Computed values

r2SCAN+rVV10 run on Ca₂AsI [R3̄m, rhombohedral] finished: conduction-band effective mass parallel to the ab plane = 0.43 mₑ, electron effective mass along c = 0.48 mₑ
DFT-r2SCAN run on intermetallic Nb₆Mo₅Fe [Immm, orthorhombic] finished: 11 component of the elastic stiffness tensor in Voigt notation = 311 GPa, 12 component of the elastic stiffness tensor in Voigt notation = 128 GPa, 13 component of the elastic stiffness tensor in Voigt notation = 191 GPa, 22 component of the elastic stiffness tensor in Voigt notation = 361 GPa, 23 component of the elastic stiffness tensor in Voigt notation = 131 GPa, 33 component of the elastic stiffness tensor in Voigt notation = 312 GPa
DFT-HSE06 run on AgScTe2 [P-4m2] finished: calculated minimum direct band gap = 2.56 eV, bandgap calculated with spin–orbit coupling (SOC) = 1.86 eV, calculated smallest same-k valence-to-conduction gap with SOC = 2.39 eV
DFT-r2SCAN run on intermetallic Pd₅CuBi₂ [Pmma, orthorhombic] finished: partial DOS of Pd 4d states at E_F per eV and Pd atom = 0.39, partial DOS of Cu 3d states at E_F per eV and Cu atom = 0.10, partial DOS of Bi 6s states at E_F per eV and Bi atom = 0.080, partial DOS of Bi 6p states at E_F per eV and Bi atom = 0.55
DFT-r2SCAN run on strontium rhodium arsenide Sr₂Rh₂As [C2/c, monoclinic] finished: V/N = 22.6 Å3/atom
DFT-r2SCAN run on silver manganese selenide AgMnSe₂ [Pm, monoclinic] finished: minimum manganese–selenium bond distance d_min = 2.48 angstrom, minimum silver–selenium bond distance d_min = 2.63 angstrom
DFT-r2SCAN run on Li4Al3Ge3O12I [P-43n] finished: EFG tensor eigenvalue V_zz for O = 8.82 ×10²¹ V/m², EFG asymmetry parameter η at the O site = 0.50, unsigned quadrupole coupling constant (QCC) of O = 5.46 MHz, O NQR frequency ν_NQR (highest line) = 1.57 MHz, EFG tensor eigenvalue V_zz for I = 0.00 ×10²¹ V/m²
r2SCAN shifted to the HSE06 gap run on CeNa₈Si₆O₁₈ [R3̄m, rhombohedral] finished: refractive index n (λ → ∞) = 1.59, high-frequency dielectric constant ε_∞ = 2.53, index of refraction at 589 nm = 1.61, long-wavelength birefringence = 0.007, birefringence at 589 nm = 0.005, Abbe no. = 42
DFT-r2SCAN run on intermetallic LaPdAu₄ [F4̄3m, cubic] finished: V/N = 20.0 Å3/atom
DFT-r2SCAN run on scandium indium plutonium oxide Sc₂InPuO₈ [Cmmm, orthorhombic] finished: electron effective mass along c = 5.6 mₑ, effective mass of electrons along the crystallographic b axis = 43 mₑ, electron effective mass m_e* along the a direction = 45 mₑ
DFT-r2SCAN run on intermetallic TaW₅Mo₂ [Pbam, orthorhombic] finished: V/N = 16.1 Å3/atom
DFT-r2SCAN run on intermetallic Y₂CuZn₇ [P4̄m2, tetragonal] finished: EFG tensor eigenvalue V_zz for Y = 2.92 ×10²¹ V/m², EFG asymmetry parameter η at the Y site = 0.17, EFG tensor eigenvalue V_zz for Cu = -1.20 ×10²¹ V/m², EFG asymmetry parameter η at the Cu site = 0.00, unsigned quadrupole coupling constant (QCC) of Cu = 6.41 MHz, Cu NQR frequency ν_NQR (highest line) = 3.20 MHz
DFT-r2SCAN run on Li2BaCd2Ge2 [R-3m] finished: K_0 = 41 GPa
r2SCAN+rVV10 run on yttrium telluride Y₂Te₃ [R3̄, rhombohedral] finished: modulus of rigidity (G) = 21.7 GPa, Young's modulus of elasticity = 54.1 GPa, Poisson's ratio = 0.24, crystallographic density D_x = 5.24 g/cm3, bulk modulus under hydrostatic loading = 35.2 GPa, universal elastic anisotropy (A_U) = 0.06
DFT-r2SCAN run on intermetallic Ag₈GaAl₂ [C2/m, monoclinic] finished: unscreened plasma energy of the conduction electrons = 7.12 eV, minimum unscreened ħω_p over polarizations = 7.01 eV, plasmonic quality factor −ε_1/ε_2 at 633 nm = 1.3, percentage of solar radiation absorbed by an opaque slab = 21 %, luminous transmittance T_lum for a 10 nm thin film = 31 %, width of the energy range where the principal components of Re ε differ in sign = 0.00 eV
r2SCAN shifted to the HSE06 gap run on CuSiAsS [R3m, rhombohedral] finished: refractive index at 589 nm (E ⊥ c) = 3.62, n_c(589 nm) = 3.78
DFT-r2SCAN run on intermetallic Mg₆AuGa₂ [Immm, orthorhombic] finished: width of the energy range where the principal components of Re ε differ in sign = 0.00 eV, average interband ε₂ between 800 and 2500 nm = 50
DFT-r2SCAN run on intermetallic La₃Mg₇Ag₂ [R3̄m, rhombohedral] finished: ε_1 at 633 nm = -12, imaginary dielectric function ε_2(633 nm) = 17
DFT-HSE06 run on CeNa₂Sb₂S₆ [C2/m, monoclinic] finished: calculated energy gap = 1.48 eV
r2SCAN+U run on vanadium molybdenum oxide VMoO₂ [Pc, monoclinic] finished: unsigned quadrupole coupling constant (QCC) of Mo = 8.13 MHz, Mo NQR frequency ν_NQR (highest line) = 2.43 MHz
DFT-r2SCAN run on intermetallic Ag₃Al [R3, rhombohedral] finished: mean Bader charge on silver atoms = -0.35 e, mean Bader charge on aluminum atoms = 1.05 e
DFT-r2SCAN run on intermetallic Ti₃TaRh₄ [Pmma, orthorhombic] finished: titanium 3d occupation number per atom = 2.8, occupied Ti 3d band center relative to the Fermi level = -2.40 eV, tantalum 5d occupation number per atom = 3.9, occupied Ta 5d band center relative to the Fermi level = -3.03 eV, rhodium 4d occupation number per atom = 8.3, occupied Rh 4d band center relative to the Fermi level = -3.37 eV
DFT-r2SCAN run on niobium aluminum boride NbAlB [Cmcm, orthorhombic] finished: mean Bader basin volume V_Bader of Nb = 14.6 Å³, mean Bader basin volume V_Bader of Al = 13.2 Å³, mean Bader basin volume V_Bader of B = 10.1 Å³
DFT-r2SCAN run on thallium silver fluoride Tl₂AgF₆ [P4₂/mnm, tetragonal] finished: bulk resistivity times mean free path along the axis where the product is largest = 70.6 ×10⁻¹⁶ Ω m²
r2SCAN+rVV10 run on Tl3CeBi3S8 [R-3m] finished: ΔE_hull = 32 meV atom⁻¹, E_coh per atom = 3.70 eV/atom, crystallographic density D_x = 6.41 g/cm3, formation enthalpy with spin-orbit coupling = -0.688 eV/atom
DFT-r2SCAN run on Hf₂BTe [R3̄m, rhombohedral] finished: V/N = 18.9 Å3/atom
r2SCAN + SOC run on rubidium gold fluoride RbAu₂F₇ [C2/c, monoclinic] finished: valence-band spin splitting = 0.00 meV, k-linear spin-splitting coefficient of the valence band = 0.00 eV Å, conduction-band spin splitting = 0.00 meV, conduction-band spin-splitting coefficient α = 0.00 eV Å
r2SCAN+U+rVV10 run on C2H8N2O7V2Zn2 [P21] finished: energy separation ΔE to the next valence band = 0.00 eV
DFT-r2SCAN run on intermetallic HfFeRhIn [F4̄3m, cubic] finished: normalized volume derivative of the magnetic moment, (V/M)(dM/dV) = 1.21, bulk modulus under hydrostatic loading = 152 GPa
r2SCAN+rVV10 run on intermetallic La₅RuBi₂ [Pnma, orthorhombic] finished: unsigned quadrupole coupling constant (QCC) of Bi = 127 MHz, Bi NQR frequency ν_NQR (highest line) = 20.8 MHz
r2SCAN+U run on FeLuTeO₆ [P3̄1c, trigonal] finished: Néel transition temperature = 4.0 K, molecular-field ordering temperature = 5.3 K, Curie–Weiss temperature = -5.3 K, magnon energy bandwidth = 0.68 meV, maximum spin wave speed c_max = 0.37 km s⁻¹, spin-wave velocity along the slowest direction = 0.31 km s⁻¹
DFT-r2SCAN run on CaCF [C2/m, monoclinic] finished: V/N = 14.5 Å3/atom